Computed values

Calculations on C2N2O6S2 [C2/c] (under 6 GPa) with optB88-vdW yield a conduction-band effective mass of 2.48 m0.
With mTASK, we obtain for ordered Cs0.5K0.5Te0.5Se0.5 [P3m1] (+2.4% [11-20] uniaxial strain, lateral dimensions fixed) a conduction-band effective mass of 0.49 m0.
With DFT-PBEsol, we obtain for Sn2Cs2O5 [C2/m] a conduction-band effective mass of 0.33 m0.
With DFT-PBEsol, we obtain for SnPb4STe4 [I4/mmm] (remark: doubtful: the gap is so narrow that the bands may be inverted) a conduction-band effective mass of 0.16 m0.
With DFT-PBEsol, we obtain for Ti3Si4C7 [R3m] (+0.8% biaxial strain in the (0001) plane) (remark: doubtful) a conduction-band effective mass of 0.78 m0.
Calculations on AuNaCaGeS4 [C2] with DFT-HSE06 yield a conduction-band effective mass of 0.59 m0.
With HSE06+D3, we obtain for C18H16N2O4 [P-1] (biaxially strained by -2% in the (100) plane) (remark: doubtful) a conduction-band effective mass of 3.18 m0.
Calculations on PdS2Br6 [P-1] (in the PdSe2Br6 lattice) with DFT (LDA) yield a conduction-band effective mass of 1.58 m0.
With optB88-vdW, we obtain for SnFBr [C2/m] a conduction-band effective mass of 0.59 m0.
Calculations on vacancy-ordered double perovskite Rb2SeBr6 (-2.4% axial strain in the [111] direction) with LAK (remark: doubtful) yield a conduction-band effective mass of 0.40 m0.
With DFT-PBEsol, we obtain for ZnTiCl6 [R-3] a conduction-band effective mass of 1.55 m0.
With mBEEF, we obtain for SrGe2I6 [C2/m] (ε_biax = +2% in the (001) plane, all other strains zero) a conduction-band effective mass of 0.56 m0.
Calculations on C6H4BrNO2 [P1] (under 2 GPa) with rVV10 yield a conduction-band effective mass of 3.75 m0.
Calculations on InB4PSb4 [I-4] with mBJ yield a conduction-band effective mass of 0.38 m0.
Calculations on NaK2GeOF5 [I4mm] (biaxially strained by +1.5% in the (110) plane) with DFT-r2SCAN yield a conduction-band effective mass of 0.58 m0.
With WC, we obtain for BiTlS2 [R3m] a conduction-band effective mass of 0.17 m0.
Calculations on Ag2SbAlTe4 [C2] with DFT-r2SCAN yield a conduction-band effective mass of 0.54 m0.
Calculations on ordered AlP0.2Sb0.8 [I-4] with DFT-HSE06 (remark: doubtful) yield a conduction-band effective mass of 0.33 m0.
Calculations on AlGa4Y2BN8 [Amm2] with DFT-r2SCAN yield a conduction-band effective mass of 0.25 m0.
Calculations on C6H2F4O2 [P2_1/c] (biaxially strained by +2% in the (010) plane) with r2SCAN+D3(BJ) yield a conduction-band effective mass of 0.62 m0.
Calculations on C2F3N [P2_1/c] (under 1.5 GPa) with rVV10 (remark: doubtful) yield a conduction-band effective mass of 2.78 m0.
With r2SCAN+D3(BJ), we obtain for C16H12N8S2 [P-1] (remark: doubtful) a conduction-band effective mass of 5.49 m0.
Calculations on InY5N6 [P2/m] with TPSS yield a conduction-band effective mass of 0.24 m0.
Calculations on NaRb2NF6 [Fm-3m] (in the Cs2NaNF6 lattice) with DFT-PBEsol yield a conduction-band effective mass of 1.50 m0.